Simulation summary

We ran DFT (r2SCAN) on hexagonal TiNbAlC (space group P-6m2) and found that its states at the Fermi level per eV per atom of its element (Ti 3d) is 0.65, its states at the Fermi level per eV per atom of its element (Nb 4d) is 0.43, its states at the Fermi level per eV per atom of its element (Al 3p) is 0.12 and its states at the Fermi level per eV per atom of its element (C 2p) is 0.034.
When monoclinic Ra3PI2 (space group C2/m) is calculated with r2SCAN+rVV10, the states at the Fermi level per eV per atom of its element (Ra 6d) is 0.75, the states at the Fermi level per eV per atom of its element (P 3p) is 0.064 and the states at the Fermi level per eV per atom of its element (I 5p) is 0.034.
We ran DFT (r2SCAN) on Mn4GeSe8 (space group R-3m) and found that its states at the Fermi level per eV per atom of its element (Mn 3d) is 0.32, its states at the Fermi level per eV per atom of its element (Ge 4s) is 0.15, its states at the Fermi level per eV per atom of its element (Ge 4p) is 0.13 and its states at the Fermi level per eV per atom of its element (Se 4p) is 0.39.
When BiTaTe2 (space group P1) is calculated with r2SCAN+rVV10, the states at the Fermi level per eV per atom of its element (Bi 6s) is 0.013, the states at the Fermi level per eV per atom of its element (Bi 6p) is 0.30, the states at the Fermi level per eV per atom of its element (Ta 5d) is 0.47, the states at the Fermi level per eV per atom of its element (Te 5s) is 0.009 and the states at the Fermi level per eV per atom of its element (Te 5p) is 0.14.
We ran DFT (r2SCAN) on CrFeIr2 (space group P4/mmm) and found that its states at the Fermi level per eV per atom of its element (Cr 3d) is 0.33, its states at the Fermi level per eV per atom of its element (Fe 3d) is 0.33 and its states at the Fermi level per eV per atom of its element (Ir 5d) is 0.54.
When orthorhombic Sr3Rh6Bi5 (space group Pmmn) is calculated with DFT (r2SCAN), the states at the Fermi level per eV per atom of its element (Sr 4d) is 0.33, the states at the Fermi level per eV per atom of its element (Rh 4d) is 0.83, the states at the Fermi level per eV per atom of its element (Bi 6s) is 0.027 and the states at the Fermi level per eV per atom of its element (Bi 6p) is 0.45.
We ran DFT (r2SCAN) on MoAuAl2 (space group P4/mmm) and found that its states at the Fermi level per eV per atom of its element (Mo 4d) is 0.64, its states at the Fermi level per eV per atom of its element (Au 5d) is 0.041 and its states at the Fermi level per eV per atom of its element (Al 3p) is 0.12.
We ran r2SCAN+rVV10 on monoclinic HfTe3 (space group P2_1/m) and found that its states at the Fermi level per eV per atom of its element (Hf 5d) is 0.18, its states at the Fermi level per eV per atom of its element (Te 5s) is 0.015 and its states at the Fermi level per eV per atom of its element (Te 5p) is 0.32.
We ran DFT (r2SCAN) on hexagonal Zr2CSb (space group P6_3/mmc) and found that its states at the Fermi level per eV per atom of its element (Zr 4d) is 0.60, its states at the Fermi level per eV per atom of its element (C 2p) is 0.099, its states at the Fermi level per eV per atom of its element (Sb 5s) is 0.024 and its states at the Fermi level per eV per atom of its element (Sb 5p) is 0.59.
We ran DFT (r2SCAN) on orthorhombic Sr2Pd6BiP (space group Pmmn) and found that its states at the Fermi level per eV per atom of its element (Sr 4d) is 0.15, its states at the Fermi level per eV per atom of its element (Pd 4d) is 0.20, its states at the Fermi level per eV per atom of its element (Bi 6s) is 0.012, its states at the Fermi level per eV per atom of its element (Bi 6p) is 0.32 and its states at the Fermi level per eV per atom of its element (P 3p) is 0.34.
We ran DFT (r2SCAN) on Hf2RhGe (space group P21/m) and found that its states at the Fermi level per eV per atom of its element (Hf 5d) is 1.00, its states at the Fermi level per eV per atom of its element (Rh 4d) is 0.38, its states at the Fermi level per eV per atom of its element (Ge 4s) is 0.014 and its states at the Fermi level per eV per atom of its element (Ge 4p) is 0.24.
When Mn6BP (space group C2) is calculated with DFT (r2SCAN), the states at the Fermi level per eV per atom of its element (Mn 3d) is 0.61, the states at the Fermi level per eV per atom of its element (B 2p) is 0.18 and the states at the Fermi level per eV per atom of its element (P 3p) is 0.084.
We ran DFT (r2SCAN) on tetragonal MgIn2Sn (space group P4mm) and found that its states at the Fermi level per eV per atom of its element (In 5s) is 0.13, its states at the Fermi level per eV per atom of its element (In 5p) is 0.32, its states at the Fermi level per eV per atom of its element (Sn 5s) is 0.094 and its states at the Fermi level per eV per atom of its element (Sn 5p) is 0.51.
When Cs2NaAu2 (space group C2/c) is calculated with DFT (r2SCAN), the states at the Fermi level per eV per atom of its element (Au 5d) is 0.016.
When tetragonal GdPt2Ge2 (space group P4/nmm) is calculated with DFT (r2SCAN), the states at the Fermi level per eV per atom of its element (Gd 5d) is 0.66, the states at the Fermi level per eV per atom of its element (Gd 4f) is 0.064, the states at the Fermi level per eV per atom of its element (Pt 5d) is 0.35, the states at the Fermi level per eV per atom of its element (Ge 4s) is 0.077 and the states at the Fermi level per eV per atom of its element (Ge 4p) is 0.32.
We ran DFT (r2SCAN) on orthorhombic Ag3Zn4 (space group Immm) and found that its states at the Fermi level per eV per atom of its element (Ag 4d) is 0.033 and its states at the Fermi level per eV per atom of its element (Zn 3d) is 0.004.
When GdAu2Zn3 (space group P6/mmm) is calculated with DFT (r2SCAN), the states at the Fermi level per eV per atom of its element (Gd 5d) is 0.96, the states at the Fermi level per eV per atom of its element (Gd 4f) is 0.062, the states at the Fermi level per eV per atom of its element (Au 5d) is 0.075 and the states at the Fermi level per eV per atom of its element (Zn 3d) is 0.008.
We ran DFT (r2SCAN) on orthorhombic TiVB2 (space group Amm2) and found that its states at the Fermi level per eV per atom of its element (Ti 3d) is 0.71, its states at the Fermi level per eV per atom of its element (V 3d) is 0.98 and its states at the Fermi level per eV per atom of its element (B 2p) is 0.064.
When monoclinic Rb3K2BaBr6 (space group C2/m) is calculated with r2SCAN+rVV10, the states at the Fermi level per eV per atom of its element (Ba 5d) is 1.87 and the states at the Fermi level per eV per atom of its element (Br 4p) is 0.026.
When tetragonal ScNbPd14 (space group P4/mmm) is calculated with DFT (r2SCAN), the states at the Fermi level per eV per atom of its element (Sc 3d) is 0.34, the states at the Fermi level per eV per atom of its element (Nb 4d) is 1.05 and the states at the Fermi level per eV per atom of its element (Pd 4d) is 0.82.
We ran DFT (r2SCAN) on hexagonal LaMn3Ge2 (space group P6_3/mmc) and found that its states at the Fermi level per eV per atom of its element (La 5d) is 0.62, its states at the Fermi level per eV per atom of its element (La 4f) is 0.11, its states at the Fermi level per eV per atom of its element (Mn 3d) is 0.74, its states at the Fermi level per eV per atom of its element (Ge 4s) is 0.009 and its states at the Fermi level per eV per atom of its element (Ge 4p) is 0.21.
When tetragonal Zr2Ru5AlSi2 (space group P4/mbm) is calculated with DFT (r2SCAN), the states at the Fermi level per eV per atom of its element (Zr 4d) is 0.30, the states at the Fermi level per eV per atom of its element (Ru 4d) is 0.36, the states at the Fermi level per eV per atom of its element (Al 3p) is 0.096 and the states at the Fermi level per eV per atom of its element (Si 3p) is 0.095.
We ran DFT (r2SCAN) on Ca3Zn2In2 (space group Cmmm) and found that its states at the Fermi level per eV per atom of its element (Ca 3d) is 0.41, its states at the Fermi level per eV per atom of its element (Zn 3d) is 0.006, its states at the Fermi level per eV per atom of its element (In 5s) is 0.031 and its states at the Fermi level per eV per atom of its element (In 5p) is 0.57.
We ran DFT (r2SCAN) on Sc2Pd3Sn2 (space group R3m) and found that its states at the Fermi level per eV per atom of its element (Sc 3d) is 0.84, its states at the Fermi level per eV per atom of its element (Pd 4d) is 0.39, its states at the Fermi level per eV per atom of its element (Sn 5s) is 0.028 and its states at the Fermi level per eV per atom of its element (Sn 5p) is 0.75.
When V2FeRh (space group P4/mmm) is calculated with DFT (r2SCAN), the states at the Fermi level per eV per atom of its element (V 3d) is 1.19, the states at the Fermi level per eV per atom of its element (Fe 3d) is 0.42 and the states at the Fermi level per eV per atom of its element (Rh 4d) is 0.46.
When monoclinic Sc3IrC4 (space group C2/m) is calculated with DFT (r2SCAN), the states at the Fermi level per eV per atom of its element (Sc 3d) is 0.20, the states at the Fermi level per eV per atom of its element (Ir 5d) is 0.22 and the states at the Fermi level per eV per atom of its element (C 2p) is 0.12.
When allabogdanite (Fe2P) (space group Pnma) is calculated with DFT (r2SCAN), the states at the Fermi level per eV per atom of its element (Fe 3d) is 0.30 and the states at the Fermi level per eV per atom of its element (P 3p) is 0.034.
When orthorhombic LiSr2Pt2Al (space group Ibam) is calculated with DFT (r2SCAN), the states at the Fermi level per eV per atom of its element (Sr 4d) is 0.31, the states at the Fermi level per eV per atom of its element (Pt 5d) is 0.12 and the states at the Fermi level per eV per atom of its element (Al 3p) is 0.47.
We ran DFT (r2SCAN) on tetragonal Nb6FeCu (space group I4/mmm) and found that its states at the Fermi level per eV per atom of its element (Nb 4d) is 0.91, its states at the Fermi level per eV per atom of its element (Fe 3d) is 0.87 and its states at the Fermi level per eV per atom of its element (Cu 3d) is 0.23.
We ran DFT (r2SCAN) on Pt2AuZn3 (space group P4/mmm) and found that its states at the Fermi level per eV per atom of its element (Pt 5d) is 0.19, its states at the Fermi level per eV per atom of its element (Au 5d) is 0.095 and its states at the Fermi level per eV per atom of its element (Zn 3d) is 0.007.
We ran DFT (r2SCAN) on FeCoIr3 (space group R3m) and found that its states at the Fermi level per eV per atom of its element (Fe 3d) is 0.73, its states at the Fermi level per eV per atom of its element (Co 3d) is 1.13 and its states at the Fermi level per eV per atom of its element (Ir 5d) is 0.85.
When tetragonal NiPd12Pt3 (space group P4/mmm) is calculated with DFT (r2SCAN), the states at the Fermi level per eV per atom of its element (Ni 3d) is 1.71, the states at the Fermi level per eV per atom of its element (Pd 4d) is 1.16 and the states at the Fermi level per eV per atom of its element (Pt 5d) is 1.37.